ωB97X-D3(BJ) gives gaseous NbOCl3⁺ (doublet, cation of: trichlorooxoniobium) a distance between the niobium and oxygen atoms of 1.858 Å, a minimum center–ligand bond length r(Nb–Cl) of 2.187 Å, a longest center-to-ligand Nb–Cl distance of 2.193 Å, a θ_min(Cl–Nb–Cl) of 109 degrees, a largest angle subtended at Nb by two Cl atoms of 112 degrees and a smallest Cl–Nb–O bond angle of 105 degrees. RPBE//rev-vdW-DF2 predicts that CH₃NHC* on Co(0001) (remark: the same calculation in rev-vdW-DF2 missed its lab check) has a formation energy (gas-phase references: CH₄, NH₃, H₂) of 2.76 eV. rev-vdW-DF2 on r2SCAN+rVV10 geometries gives single In atom on freestanding 1T-HfSe₂ monolayer with two Se vacancies at nearest sites on opposite faces (remark: the same calculation in r2SCAN+rVV10 missed its lab check; may not be converged; the empty opening is metastable) a transition-state energy for penetration relative to the free atom of -1.45 eV and an energy of the penetration transition state referenced to the adatom on the pristine sheet of 0.76 eV. HSE06-D3(BJ)//r2SCAN+rVV10 gives the etch step (*N)2(*NH)SiF + HF(g) + HF(g) → (*N)2SiF2···*NH2 + HF(g) (HF adding across the Si-N back bond (to *NH), with a second HF as the proton's relay) on β-Si₃N₄(0001) with 6.0 × 10¹⁴ OH/cm² and 6.0 × 10¹⁴ NH/cm² (in-plane cell area of 1.50 nm²) (remark: not checked against measurements; the surface is metastable, as it has a lower form) a pre-reaction coadsorption energy of the two molecules (negative values indicate binding) of -1.00 eV, a reaction energy from separated reactants to separated products of 0.35 eV, a final-state energy relative to the separated reactants (products still adsorbed) of -0.25 eV and a desorption energy of the gas-phase product of 0.60 eV.